Calculated properties

gallium zinc oxide (amorphous, 5 Ga per 1 Zn), Zn atom (neighbours O at 1.96, 1.97, 1.98 and 2.06 Å; H at 1.85 Å; nearest metal Ga at 2.96 Å; 1.85 Å from the defect) at an O vacancy holding one H (charge 0; as H on metal; the missing O was bonded to 2 Ga and 1 Zn; nearest metals Ga at 1.6 Å, Ga at 1.8 Å, Zn at 2.2 Å, Ga at 2.9 Å and Ga at 3.1 Å) by HSE06 on r2SCAN geometries (remark: not checked against measurements; a learned potential made the glass; it may ionize in a larger cell; the isotropic part lacks core polarization; this form is never the stable one in HSE06) -> isotropic ⁶⁷Zn hyperfine coupling 29.0 MHz, principal ⁶⁷Zn hyperfine value (smallest in size) 26.5 MHz, principal ⁶⁷Zn hyperfine value (middle in size) 27.4 MHz, principal ⁶⁷Zn hyperfine value (largest in size) 33.2 MHz
Gd-doped wurtzite AlN with Gd on 33.3% of cation sites, (0001) film at -3% biaxial strain, one quasi-random Al32Gd16N48 cell, single domain by r2SCAN+rVV10 (remark: this method missed its lab check) -> piezoelectric constant d33,f of a clamped film (along its normal) 3.51 pm/V
non-polar orthorhombic (Pbcn) HfO2, clamped to the polar phase's (001) plane at -3% biaxial strain, in its own lowest orientation by r2SCAN meta-GGA (remark: not checked against measurements) -> energy relative to the polar Pca21 film -50.9 meV per formula unit
reaction Ir(CH2CHCCH2)(Cp)* → Ir(Cp)* + CH2CHCCH2* on Ir(211) by RPBE//rev-vdW-DF2 (remark: this method puts whole depositions too far uphill) -> reaction energy (each species adsorbed separately) -0.49 eV